Simulation summary

formula  space group  system  functional  remark  result
perovskite SrIrO3  Pnma  neutral Ir vacancy, Ir-rich  r2SCAN  -  formation energy before relaxation 3.43 eV; ΔM$_{tot}$ 3.3 μB
Ta2NbRh9  P4/mmm  neutral Ta vacancy, Ta-rich  r2SCAN  -  formation energy before relaxation 4.74 eV; ΔM$_{tot}$ 0.0 μB
VTiN$_2$  P4/mmm  neutral N vacancy, N-rich growth, Wyckoff site 1b at x = 0, y = 0, z = 0.5  r2SCAN  -  formation energy before relaxation 2.56 eV; ΔM$_{tot}$ 0.0 μB
C$_{14}$H$_{28}$Co$_3$N$_6$O$_{20}$P$_4$  P$\bar{1}$  neutral H vacancy, under H-rich conditions, 2i site with fractional coordinates 0.25, 0.17, 0.82  r2SCAN+rVV10  -  formation energy before relaxation 1.88 eV
C$_4$H$_8$N$_2$O$_3$  P2$_1$/c  neutral C vacancy, Wyckoff position 4e at (0.26, 0.66, 0.47), C-rich limit  r2SCAN+rVV10  -  formation energy before relaxation 8.70 eV; ΔM$_{tot}$ 0.0 μB
Pb4Zr3TiO12  I4mm  neutral O vacancy, site 8d at 0.24 0 0.82, O-rich  r2SCAN  Another defect let the crystal relax to a form that is 3 meV per atom lower, so the crystal is unstable at 0 K, and these numbers are for the undistorted form  formation energy before relaxation 5.56 eV; ΔM$_{tot}$ 0.0 μB
Ni$_4$PrB  P6/mmm  neutral Ni vacancy, 2c position, (x, y, z) = (1/3, 2/3, 0), nickel-rich regime  r2SCAN  -  formation energy before relaxation 1.07 eV; change in total magnetization ΔM (4f moments not counted) 0.0 μB
ZnGeO$_3$ ilmenite  -  neutral O vacancy, O-rich  r2SCAN  -  formation energy before relaxation 5.27 eV; ΔM$_{tot}$ 0.0 μB